Simulation summary

bare Si(100) p(2×2) surface with tilted dimers, surface Si atom (bonded to 3 Si, and to C of the adsorbate; 0.4 Å below the adsorbate-free surface's top heavy atom; one of 2 alike) beside intact adsorbed C2H2, adsorbed at an areal density of 0.85/nm² / HSE06 ΔSCF on r2SCAN+rVV10 geometries / silicon 2p3/2 ionisation energy referred to the adsorbate-free surface's vacuum level after calibration against a single measured line: 104.17 eV / Si 2p3/2 binding energy shift relative to the substrate peak: -0.12 eV
SiO2 (amorphous, dried, strained and exposed Si, free OH: 1.4/nm²), surface Si atom (bonded to 3 O, and to F of the adsorbate; 1.5 Å below the adsorbate-free surface's top heavy atom) beside reacted WF6 (split into F5W (on O) and F (on Si)), adsorbed at an areal density of 0.69/nm² / r2SCAN ΔSCF on r2SCAN+rVV10 geometries (remark: its lab check passed, but had no case like this; one small patch, and a learned potential made the glass; the surface is metastable, as it has a lower form; other products may be lower) / silicon 2p3/2 ionisation energy referred to the adsorbate-free surface's vacuum level after calibration against a single measured line: 109.29 eV / Si 2p3/2 binding energy shift relative to the substrate peak: 0.48 eV / initial-state term of ΔEB(Si 2p3/2) relative to the substrate line: 0.19 eV / final-state (screening) contribution to the Si 2p3/2 binding energy shift from the substrate line: 0.29 eV
clean NiSi(010) (Pnma setting, b the shortest axis), surface Si atom (bonded to 4 Ni and Si, and to C of the adsorbate; 0.1 Å above the adsorbate-free surface's top heavy atom; one of 2 alike) beside intact adsorbed hexafluorobutadiene, adsorbed at an areal density of 0.89/nm² / PBEsol ΔSCF on r2SCAN+rVV10 geometries (remark: its lab check passed, but had no case like this; the thin slab distorts; the surface is metastable, as it has a lower form; at best metastable, as a reacted form is lower) / silicon 2p3/2 electron binding energy below the Fermi level after calibration against a single experimental peak: 99.47 eV / Si 2p3/2 binding energy shift relative to the substrate peak: -0.29 eV